Simulation summary

Crystal & Symmetry & System & Method & Remark & Result \\
\hline
Zn2NiO3 & P-3m1 & -3% biaxial strain in the (0001) plane, other dimensions held & DFT-LDA & - & net magnetic moment 0.00 μB/atom \\
Sb2SeTe2 & - & sheet, +0.75% uniaxial strain along a shortest lattice vector & PBE0@PBE & doubtful & electron affinity 3.85 eV \\